First-principles data

- Fe8Si (I4/mmm): HSE06 hybrid DFT electronic DOS in a window of about ±0.2 eV centered on the Fermi energy 0.408 states/eV per atom, electron spin polarization in an energy window around EF -55.46 %, largest single-site spin moment (m_max) 2.885 μB
- orthorhombic Ni3 V1(100) (#59), thickness t = 8.1 Å: r2SCAN meta-GGA electronic DOS in a window of about ±0.2 eV centered on the Fermi energy 0.842 states/eV per atom